According to SevenNet-0 (machine-learned potential), Mo2W4Nb [Cm, No. 8] has a heat of formation of -0.10 eV/atom. According to DFT (LDA), Sn2RhNiLa [P4/nmm, No. 129] (remark: doubtful: it includes the strain energy of another functional's geometry) has a heat of formation of -0.70 eV/atom.